Simulation summary

barium zinc niobium oxide (P-3m1), v(Ba) center, Wyckoff position 2d (1/3, 2/3, 0.34), most favorable growth conditions for the defect by r²SCAN with HSE06 band edges (remark: further charges may be stable) → formation energy (charge +4, Fermi level at VBM) 0.35 eV, formation energy (charge +3, Fermi level at VBM) 0.69 eV, formation energy (charge +2, Fermi level at VBM) 1.63 eV, formation energy (charge +1, Fermi level at VBM) 2.89 eV, formation energy (charge 0, Fermi level at VBM) 3.80 eV, formation energy (charge -2, Fermi level at VBM) 5.32 eV